{"compound": "otherwise clean Si(001)-2×1 at ε∥ = −1.5%", "system": "reaction Cl* + H* → HCl(g) (recombinative desorption) at the two atoms of one dimer (Si-Cl and Si-H), A = 2.29 nm² per surface cell", "method": "r2SCAN+rVV10", "change in the reaction energy on including ZPE, with the products fully separated [eV]": -0.08}